Task: estimate the HSE06 on r²SCAN geometries result for an O atom (bonded to 1 In, 1 Ga and 2 Zn at 1.92 to 2.18 Å) in amorphous phase of In-Ga-Zn-O with 4:1:1 cation stoichiometry (non-defective cell, melt-quench realization 3) (remark: such values missed their lab check; a learned potential made the glass).
Answer: NQCC C_Q for ¹⁷O -1.90 MHz

Q: What does r²SCAN with semicore states give for an O atom (bonded to 4 In at 2.08 to 2.24 Å) in amorphous In-Ga-Zn oxide (In:Ga:Zn = 4:2:3) (defect-free, quenched sample 5) (remark: such values missed their lab check; a learned potential made the glass)?
A: The NQCC C_Q for ¹⁷O is 2.03 MHz.

Q: What does HSE06 on r²SCAN geometries give for an O atom (bonded to 1 In, 1 Ga and 2 Zn at 1.86 to 2.22 Å) in amorphous In-Ga-Zn oxide (In:Ga:Zn = 1:3:2) (defect-free, quenched sample 7) (remark: such values missed their lab check; a learned potential made the glass)?
A: The NQCC C_Q for ¹⁷O is -3.48 MHz.

Task: estimate the r2SCAN meta-GGA result for an O atom (bonded to 1 Ga and 2 Zn; to 1 Ga and 3 Zn without the defect; 3.32 Å from the defect) at an O vacancy holding one H (charge +1; as H on metal; the missing O was bonded to 1 In and 3 Zn; nearest metals Zn at 1.9 Å, Zn at 1.9 Å, Zn at 1.9 Å, In at 2.4 Å and Zn at 3.4 Å) in amorphous In-Ga-Zn oxide (In:Ga:Zn = 1:1:4) (remark: such values missed their lab check; a learned potential made the glass).
Answer: NQCC C_Q for ¹⁷O -2.97 MHz and EFG tensor asymmetry 0.20

Task: estimate the r²SCAN with semicore states result for an O atom (bonded to 1 In and 2 Ga at 1.89 to 2.25 Å) in amorphous In-Ga-O with In:Ga = 1:2 (non-defective cell, melt-quench realization 2) (remark: such values missed their lab check; a learned potential made the glass).
Answer: NQCC C_Q for ¹⁷O -3.17 MHz

Q: What does r2SCAN meta-GGA give for an O atom (bonded to 1 In and 2 Ga at 1.83 to 2.11 Å) in amorphous InGaZnO4 with a low mass density of 5.24 g cm⁻³ (non-defective cell, melt-quench realization 7) (remark: such values missed their lab check; a learned potential made the glass)?
A: The NQCC C_Q for ¹⁷O is 4.77 MHz and the EFG tensor asymmetry is 0.25.

Q: What does r2SCAN meta-GGA give for an O atom (bonded to 3 In; 3.07 Å from the defect) at an O vacancy holding two H (charge 0; as two H on metals; the missing O was bonded to 4 In; nearest metals In at 2.0 Å, In at 2.2 Å, In at 2.3 Å, In at 2.6 Å and In at 3.7 Å) in non-crystalline In2O3 (remark: such values missed their lab check; a learned potential made the glass)?
A: The NQCC C_Q for ¹⁷O is 5.54 MHz and the EFG tensor asymmetry is 0.52.

Q: What does HSE06 on r²SCAN geometries give for an O atom (bonded to 1 Ga and 3 Zn; 2.63 Å from the defect) at an O vacancy holding two H (charge +2; as one H on metal and a hydroxyl; the missing O was bonded to 1 Ga and 3 Zn; nearest metals Ga at 1.9 Å, Zn at 1.9 Å, Zn at 2.1 Å, Zn at 2.8 Å and Zn at 3.3 Å) in amorphous Ga-Zn oxide (Ga:Zn = 1:2) (remark: such values missed their lab check; a learned potential made the glass)?
A: The NQCC C_Q for ¹⁷O is -2.36 MHz.

Task: estimate the r²SCAN with semicore states result for an O atom (bonded to 1 In and 2 Ga at 1.85 to 2.08 Å) (the lower in coupling of 2 such) in amorphous phase of In-Ga-Zn-O with 1:4:1 cation stoichiometry (non-defective cell, melt-quench realization 2) (remark: such values missed their lab check; a learned potential made the glass).
Answer: NQCC C_Q for ¹⁷O 5.87 MHz

Q: What does r2SCAN meta-GGA give for an O atom (bonded to 2 In, 1 Ga and 1 Zn at 1.96 to 2.41 Å) in amorphous phase of In-Ga-Zn-O with 2:1:3 cation stoichiometry (non-defective cell, melt-quench realization 1) (remark: such values missed their lab check; a learned potential made the glass; the sign means little, as η is near 1)?
A: The NQCC C_Q for ¹⁷O is 1.64 MHz and the EFG tensor asymmetry is 0.94.

Task: estimate the r2SCAN meta-GGA result for an O atom (bonded to 1 In and 4 Zn at 1.98 to 2.40 Å) in amorphous In-Zn-O with In:Zn = 1:3 (non-defective cell, melt-quench realization 2) (remark: such values missed their lab check; a learned potential made the glass).
Answer: NQCC C_Q for ¹⁷O 2.25 MHz and EFG tensor asymmetry 0.41

Q: What does HSE06 on r²SCAN geometries give for an O atom (bonded to 2 In and 1 Ga at 1.82 to 2.28 Å) in amorphous phase of In-Ga-Zn-O with 10:1:1 cation stoichiometry (non-defective cell, melt-quench realization 1) (remark: such values missed their lab check; a learned potential made the glass)?
A: The NQCC C_Q for ¹⁷O is -4.77 MHz.

Q: What does r²SCAN with semicore states give for an O atom (bonded to 1 In, 2 Ga and 1 Zn at 1.91 to 2.12 Å) in amorphous phase of In-Ga-Zn-O with 3:2:1 cation stoichiometry (non-defective cell, melt-quench realization 1) (remark: such values missed their lab check; a learned potential made the glass)?
A: The NQCC C_Q for ¹⁷O is 2.53 MHz.

Q: What does r2SCAN meta-GGA give for an O atom (bonded to 3 Ga; 3.26 Å from the defect) at interstitial H (charge -1; as H on metal; nearest metals Ga at 1.5 Å, Ga at 3.0 Å, Ga at 3.1 Å, Ga at 3.1 Å and Ga at 3.2 Å) in non-crystalline Ga2O3 (remark: such values missed their lab check; a learned potential made the glass; usually not the lowest form at this charge)?
A: The NQCC C_Q for ¹⁷O is 5.40 MHz and the EFG tensor asymmetry is 0.27.

Q: What does r²SCAN with semicore states give for an O atom (bonded to 2 In and 2 Zn at 1.94 to 2.27 Å) in amorphous phase of In-Ga-Zn-O with 3:1:2 cation stoichiometry (non-defective cell, melt-quench realization 5) (remark: such values missed their lab check; a learned potential made the glass)?
A: The NQCC C_Q for ¹⁷O is 0.81 MHz.

Task: estimate the HSE06 on r²SCAN geometries result for an O atom (bonded to 4 In at 2.17 to 2.28 Å) in amorphous In-Zn oxide (In:Zn = 5:1) (defect-free, quenched sample 1) (remark: such values missed their lab check; a learned potential made the glass).
Answer: NQCC C_Q for ¹⁷O 3.13 MHz